Computed values

According to r²SCAN ΔSCF on r²SCAN+rVV10 geometries, a Si atom (in ClH2Si; bonded to 2 H and Cl, and to O of the surface) of reacted SiH2Cl2 (split into ClH2Si (on O and Ti) and Cl (on Ti)) on clean anatase TiO2(101) surface (adsorbate coverage of 0.86 per nm²) (remark: not checked against measurements; other products may be lower) has a Si 2p3/2 binding energy shift with respect to Si bound to 2 H and 2 Cl atoms in gaseous SiH2Cl2 of -1.60 eV, a Si 2p3/2 core-level shift excluding final-state screening (vs. Si coordinated to 2 H and 2 Cl in SiH2Cl2 gas) of -0.25 eV and a Si 2p3/2 final-state shift with respect to Si bonded to 2 H and 2 Cl in the free SiH2Cl2 molecule of -1.35 eV. According to r²SCAN ΔSCF on r²SCAN+rVV10 geometries, a Si atom (in H8NSi3; bonded to 2 H and N, and to 4 Cu of the surface) of reacted trisilylamine (split into H8NSi3 (on Cu) and H (on Cu)) on adsorbate-free Cu(100) (adsorbate coverage of 0.99 per nm²) (remark: not checked against measurements; other products may be lower) has a ΔBE(Si 2p3/2) vs. Si bonded to 3 H and N in SiH3(NSi2H6)(g) (adsorbate-free surface work function added) of -2.17 eV, an initial-state part of the Si 2p3/2 shift (relative to Si bonded to 3 H and N in gaseous SiH3(NSi2H6), after adding the adsorbate-free surface's work function) of 1.06 eV and a final-state (screening) part of the Si 2p3/2 shift (relative to Si bonded to 3 H and N in gaseous SiH3(NSi2H6), after adding the adsorbate-free surface's work function) of -3.23 eV. At the r²SCAN ΔSCF on r²SCAN+rVV10 geometries level, a Si atom (bonded to 3 Cl and Si) of intact adsorbed Si2Cl6 on (0001) face of beta-Si3N4 bearing 6.0 OH and 6.0 NH species per square nanometre (adsorbate coverage of 0.67 per nm²) (remark: not checked against measurements; the surface is metastable, as it has a lower form; partly dissociated, with a bond stretched by over 18%; a bond of the surface opens) shows a Si 2p3/2 core-electron binding energy shift (ΔCEBE) relative to Si bound to 3 Cl and Si in an isolated Si2Cl6 molecule of -1.08 eV, a Si 2p3/2 BE shift due to initial-state effects (ref. Si bound to 3 Cl and Si in Si2Cl6 vapour) of -0.20 eV and a final-state contribution to the Si 2p3/2 core-level shift relative to Si bonded to 3 Cl and Si in gas-phase Si2Cl6 of -0.88 eV. According to HSE06 ΔSCF on r²SCAN+rVV10 geometries, a Si atom (bonded to 2 H and 2 N, and to O of the surface) of intact adsorbed SiH2(NEt2)2 on hydroxylated monoclinic HfO2(-111) surface (2.3 terminal OH/nm², 2.3 bridging OH/nm²) (adsorbate coverage of 0.57 per nm²) (remark: not checked against measurements) has a Si 2p3/2 core-level binding-energy shift relative to Si bonded to 2 H and 2 N in gaseous SiH2(NEt2)2 of -0.39 eV.